reaction Rh(acac)(cod)* → Rh(CH3C(O)CHC(CH2)O)(cod)* + H* on Rh(111) precovered with 10.2 Si per nm², 1.57 nm² cell, acac: acetylacetonate, cod: 1,5-cyclooctadiene / rev-vdW-DF2 (remark: this method missed its lab check on clean surfaces' barriers; it binds differently on the clean surface) / ETS(covered) − ETS(clean), both relative to the gas phase -0.18 eV
reaction TaF5* + H* → TaF4* + HF* on Al-terminated Al3Ta(110) precovered with 17.2 H per nm², surface cell area 1.4 nm² / r2SCAN+rVV10//rev-vdW-DF2 (remark: the same calculation in rev-vdW-DF2 missed its lab check on clean surfaces' barriers; the barrier may be too high, as the path starts above the reactants' lowest state; the surface itself rearranges; the layer rearranges into a higher form than its reference, and a lower one may exist; the search may have missed a lower arrangement of the layer; may include a further rebuilding of the surface; only an estimate, as no saddle converged; it binds differently on the clean surface) / ETS(covered) − ETS(clean), both relative to the gas phase 3.51 eV
*HI → *H + *I on Mo(321), I precoverage 6.3 atoms/nm², surface cell area 1.11 nm² / RPBE//rev-vdW-DF2 (remark: the clean surface's value is doubtful) / ETS(covered) − ETS(clean), both relative to the gas phase 0.68 eV
reaction Cu(hfac)(cod)* → Cu(CF3C(O)CC(CF3)O)(cod)* + H* on Al-terminated θ-CuAl2(001) precovered with 3.8 CH3 per nm², 1.83 nm² cell, cod: 1,5-cyclooctadiene, hfac: hexafluoroacetylacetonate / rev-vdW-DF2 (remark: this method missed its lab check on clean surfaces' barriers; the surface itself rearranges; the search may have missed a lower arrangement of the layer; the clean surface was searched harder than the layer; the clean surface's value is doubtful; it binds differently on the clean surface) / ETS(covered) − ETS(clean), both relative to the gas phase 0.28 eV
reaction Sc(N(CH3)2)3* → Sc(CH3NCH2)(N(CH3)2)2* + H* on Al/Sc-terminated Al3Sc(111) precovered with 6.9 CH3 per nm², surface cell area 2.03 nm² / RPBE//rev-vdW-DF2 (remark: it binds differently on the clean surface) / ETS(covered) − ETS(clean), both relative to the gas phase 1.64 eV
reaction Ir(MeCp)(cod)* → Ir(cyclo[CCH2CH2CHCHCH2CH2CH])(MeCp)* + H* on Ir(111) precovered with 5.6 CO per nm², 1.61 nm² cell, cod: 1,5-cyclooctadiene / rev-vdW-DF2 (remark: this method missed its lab check on clean surfaces' barriers; the clean surface's value is doubtful) / ETS(covered) − ETS(clean), both relative to the gas phase 0.53 eV
reaction MoI4* + H* → MoI3* + HI* on Si-terminated Mo3Si(110) precovered with 14.8 H per nm², surface cell area 1.35 nm² / RPBE//rev-vdW-DF2 (remark: the barrier may be far too high, as the path may not begin at the reactant's lowest pose; the layer rearranges into a higher form than its reference, and a lower one may exist; only an estimate, as no saddle converged) / ETS(covered) − ETS(clean), both relative to the gas phase 1.75 eV
the reaction SiH2Cl2* → SiH2Cl* + Cl* on Si-terminated C54-TiSi2(111) precovered with 4.4 CH3CH(CH3)O per nm², 1.36 nm² cell / optB88-vdW//rev-vdW-DF2 (remark: the same calculation in rev-vdW-DF2 missed its lab check on clean surfaces' barriers; the layer has a lower arrangement that the search missed; the surface itself rearranges; counts from the reactant's rearranged layer; the top may be too high, as its layer is in a higher form than the reactant's; the search may have missed a lower arrangement of the layer; getting through the layer probably has a higher barrier; it binds differently on the clean surface; the clean surface's value is doubtful) / ETS(covered) − ETS(clean), both relative to the gas phase 1.22 eV
reaction Si2Cl6* → 2 SiCl3* on Si-terminated tetragonal MoSi2(112) precovered with 3.2 N(CH3)2 per nm², surface cell area 1.24 nm² / optB88-vdW//rev-vdW-DF2 (remark: the same calculation in rev-vdW-DF2 missed its lab check on clean surfaces' barriers; the clean surface's value is doubtful; DFT didn't follow the whole path; further bonds break past the saddle) / ETS(covered) − ETS(clean), both relative to the gas phase 1.06 eV
SiH3Cl* → SiH2Cl* + H* on Ni/Si-terminated NiSi(111) with 8.6 preadsorbed CO per nm², surface cell area 1.16 nm² / r2SCAN+rVV10//rev-vdW-DF2 (remark: the same calculation in rev-vdW-DF2 missed its lab check on clean surfaces' barriers; the surface itself rearranges; the clean surface's value is doubtful; it binds differently on the clean surface) / ETS(covered) − ETS(clean), both relative to the gas phase 0.80 eV
fragmentation of surface-bound SiH3N(CH3)2 into N(CH3)2 and SiH3 adsorbates on Si-terminated NbSi2(10-12) after preadsorption of 16.9 × 10¹⁴ Nb atoms/cm², surface cell area 1.53 nm² / r2SCAN+rVV10//rev-vdW-DF2 (remark: the same calculation in rev-vdW-DF2 missed its lab check on clean surfaces' barriers; the surface itself rearranges; counts from the reactant's rearranged layer; the layer is metastable; only an estimate, as no saddle converged; the clean surface's value is doubtful) / ETS(covered) − ETS(clean), both relative to the gas phase -1.90 eV
reaction Ni(CH2CHCH2)(Cp)* → Ni(CH2CHCH)(Cp)* + H* on Ni-terminated δ-Ni2Si(100) (axes b < a < c) precovered with 5.7 CH3 per nm², surface cell area 1.05 nm² / optB88-vdW//rev-vdW-DF2 (remark: the same calculation in rev-vdW-DF2 missed its lab check on clean surfaces' barriers; the layer rearranges into a higher form than its reference, and a lower one may exist; it binds differently on the clean surface) / ETS(covered) − ETS(clean), both relative to the gas phase 2.68 eV
reaction Si3H8* + I* → SiH3SiH2SiH2* + HI* on Si-terminated TaSi2(10-12) precovered with 6.5 I per nm², surface cell area 1.53 nm² / r2SCAN+rVV10//rev-vdW-DF2 (remark: the same calculation in rev-vdW-DF2 missed its lab check on clean surfaces' barriers; the barrier may be too high, as the path starts above the reactants' lowest state; the surface itself rearranges; the layer rearranges into a higher form than its reference, and a lower one may exist; the search may have missed a lower arrangement of the layer; a lower path, on which other bonds change too, may exist; it binds differently on the clean surface; the clean surface's value is doubtful) / ETS(covered) − ETS(clean), both relative to the gas phase 3.65 eV
splitting of surface-bound SiH2Cl2 into adsorbed SiH2Cl and one chlorine adatom on the silicon-terminated (111) face of NiSi2 precovered with 15.6 nickel atoms per square nanometer, surface cell area 1.15 nm² / rev-vdW-DF2 (remark: this method missed its lab check on clean surfaces' barriers; it binds differently on the clean surface) / ETS(covered) − ETS(clean), both relative to the gas phase -1.83 eV
dissociation of adsorbed AlI3 into adsorbed AlI2 and I on Al/Ir-terminated IrAl(110) at a preadsorbed Ir coverage of 15.6 nm⁻², surface cell area 1.02 nm² / RPBE//rev-vdW-DF2 (remark: the clean surface's value is doubtful) / ETS(covered) − ETS(clean), both relative to the gas phase 0.27 eV
Rh(CH2CHCH2)(CO)2_ads → Rh(CO)2_ads + CH2CHCH2_ads on the Al/Rh-terminated (110) face of RhAl (areal density of preadsorbed Rh = 15.8 nm⁻²), surface cell area 1.01 nm² / optB88-vdW//rev-vdW-DF2 (remark: the same calculation in rev-vdW-DF2 missed its lab check on clean surfaces' barriers; the saddle is mainly another motion than the bond's breaking; it binds differently on the clean surface) / ETS(covered) − ETS(clean), both relative to the gas phase 0.05 eV